Simulation summary

When MgAu2O4 (I41/a, #88) is calculated with PBEsol+D3, the computed direct gap E_g,dir is 1.524 eV. We ran r2SCAN on In2SiO (R-3m, #166) and found that its calculated density is 5.952 g/cm^3, its nearest-neighbor distance averaged over all atoms is 2.373 angstrom, its lattice parameter a is 3.692 angstrom, its c-axis length is 38.82 angstrom and its average distance from the Si site to its 6 nearest neighbors is 2.723 angstrom. We ran optPBE-vdW on MgScHf (P3m1, #156) and found that its basal-plane ρλ is 17.50 10⁻¹⁶ Ω m² and its ρλ product along [001] is 36.02 10⁻¹⁶ Ω m². When LaGa2 (I41/amd, #141) is calculated with AM05, the computed bandgap is 0.00 eV. Measurements on LaGa2 (P6/mmm) find a band gap of 0 eV (a metal, no gap).